GGA-PBEsol predicts that C16 Al2Cu(101) surface (thickness t = 9.4 Å) has a ⟨d_NN⟩ of 2.493 angstrom, a film thickness (nucleus to nucleus) of 8.121 angstrom and a separation of the closest pair of atoms of 2.425 angstrom. GGA-PBEsol gives a Vac_P⁰ center (site 3 of 4) in monoclinic In3Al3P4As2 [Cm] (vs. pure elements, 36 atoms/cell) a defect formation energy of 2.61 eV.